With DFT-r2SCAN, we obtain for a neutral native aluminum interstitial (Alᵢ) in Al₂CaSi₂ (space group P6₃/mmc) (pure-element reservoirs, 30-atom supercell) a defect formation energy of 1.39 eV.
With r²SCAN+rVV10, we obtain for a neutral Ni vacancy (site 1 of 3) in MnFe2CoNi8 (space group P4/mmm) (48-atom cell, from the pure elements) (remark: doubtful: it includes the strain energy of another functional's geometry) a defect formation energy of 2.14 eV.